Simulation summary

Calculations on the gas-phase reaction TiCl4(PMe3) → TiCl4 + PMe3 with PBE0-D3(BJ) yield a d_reactant(Ti-P), leaving ligand of 2.609 Å, a Wiberg-Mayer bond order to the leaving group (total) of 0.46, an inverse compliance constant of the breaking bond of 91 N/m, a total Bader charge of the departing ligand in the reactant complex of 0.21 e and an unrelaxed electronic dissociation energy of 146 kJ mol⁻¹. Calculations on an O atom (bonded to 1 In and 3 Zn; 2.55 Å from the defect) at an O vacancy (charge 0; the missing O was bonded to 1 In and 3 Zn; nearest metals In at 1.4 Å, Zn at 1.7 Å, Zn at 2.1 Å, Zn at 2.4 Å and Ga at 3.7 Å) in a-InGaZnO₄ obtained at a quenching rate of 270 K ps⁻¹ with LAK on r2SCAN geometries (remark: such values missed their lab check; a learned potential made the glass) yield a C_Q (e²qQ/h) of ¹⁷O of 3.91 MHz. Calculations on the process e⁻ + As(SiH₃)₃ → As(SiH₃)₂ + SiH₃⁻ (dissociative attachment, gas phase) with r2SCAN-D4//ωB97X-D3(BJ) (remark: not checked against measurements) yield a thermochemical reaction threshold ΔE(0 K) of 1.44 eV. Calculations on ring-C6 adsorbed on Co/Si-terminated CoSi(100) (ring-C6: a ring of bare carbon atoms) with RPBE//rev-vdW-DF2 (remark: the same calculation in rev-vdW-DF2 missed its lab check; the surface itself rearranges) yield a formation energy referenced to gas-phase CH₄ and H₂ of 14.41 eV. With HSE06 on r2SCAN geometries, we obtain for a Zn atom (bonded to 4 O; 3.67 Å from the defect) at interstitial H (charge -1; as H on metal; nearest metals Zn at 1.6 Å, In at 2.1 Å, Zn at 2.5 Å, Ga at 2.5 Å and Zn at 3.2 Å) in amorphous In-Ga-Zn-O (In:Ga:Zn = 2:1:2) (remark: such values missed their lab check; a learned potential made the glass; usually not the lowest form at this charge; includes a lasting rearrangement of the glass) a QCC C_Q for Zn-67 of 24.6 MHz. Calculations on a Si self-interstitial in alpha-quartz SiO₂ (charge +3, spin 1/2, about C1 symmetry, nucleus: Si with 3 O at 1.58 to 1.78 Å and 1 Si at 2.61 Å, part of the defect and with the most spin) with r2SCAN on HSE06 geometries (remark: this charge is never the stable one; the isotropic part lacks core polarization) yield an isotropic hyperfine constant a(²⁹Si) of -1894 MHz and a ²⁹Si dipolar hyperfine coupling T (A∥ = a_iso + 2T) of -54.5 MHz. With ωB97M-V/SMD//B3LYP-D4 with no outer waters and a literature proton hydration energy, we obtain for the deprotonation of [Fe(C₄H₅O₆)(H₂O)₄]²⁺ in water to give [Fe(C₄H₄O₆)(H₂O)₄]⁺ and H⁺ (ligand, in any protonation state: L-tartrate) (remark: this method missed its lab check; the method's mean absolute error on like measurements is 4.1 log units) a pK_a at 25 °C of -7.5 and a standard reaction free energy ΔG° at 25 °C of -43.0 kJ mol⁻¹. With rev-vdW-DF2, we obtain for the elementary step C₂H₆_ad → 2 CH₃_ad on Si-terminated NbSi₂(101̄2) a dTS(C–C) of the breaking bond of 2.25 Å, a modulus of the imaginary harmonic frequency of the transition structure on a rigid slab of 736 1/cm, a total net Bader charge of the adsorbed species in the TS geometry of -0.25 e and a ZPE(TS) − ZPE(reactant state) of -0.15 eV. Calculations on the etch step (*Si)GeH2(OH) + HCl(g) → *SiH + GeH2Cl(OH)(g) (HCl breaking the last Ge-Si back bond) on Si(111) surface with each topmost Si atom bonded to one H atom (1.15 nm² cell) with RPBE//r2SCAN+rVV10 (remark: not checked against measurements) yield an energy change on adsorption of the intact reactant (negative if bound) of -0.12 eV, an energy of reaction for infinitely separated reactants and products of -0.59 eV, a relative energy of the adsorbed product state (separated reactants = 0) of -0.50 eV and an E_des of the gaseous product of -0.09 eV. With HSE06 on r2SCAN+rVV10 geometries, we obtain for the antipolar Pbca phase of HfO₂ with 12.5% of the cations replaced by Gd, another 6.25% by Ti and 3.12% of the O atoms removed for charge compensation (stress-free, one quasi-random Hf26Gd4Ti2O62 cell) (remark: not checked against measurements; 4f levels left out) a calculated band gap Eg (counting any defect levels) of 4.8 eV. With one-shot HSE06 on r2SCAN+rVV10 orbitals and geometries, we obtain for a free-standing (001) slab of polar orthorhombic (Pca21) HfO₂ with 8 cation layers (polar axis c, with 1 × (F⁻ added on the positive face and O replaced by F on the negative face) per 26 Å² cell) (remark: not checked against measurements; rough, as the bare film leaves this phase) an energy change ΔE on adding charges to the faces of the bare film by uptake of HF and loss of H₂O (per pair, negative when favoured) of -0.739 eV. Calculations on a free pair of neutral calcium and manganese atoms (lowest electronic state found) with scalar-relativistic r2SCAN yield a highest occupied molecular orbital energy at a separation of 0.2 Å of -4.16 eV, a highest occupied molecular orbital energy at a separation of 0.25 Å of -4.02 eV, a highest occupied molecular orbital energy at a separation of 0.3 Å of -2.90 eV, a highest occupied molecular orbital energy at a separation of 0.35 Å of -2.83 eV, a highest occupied molecular orbital energy at a separation of 0.4 Å of -2.63 eV and a highest occupied molecular orbital energy at a separation of 0.45 Å of -2.43 eV.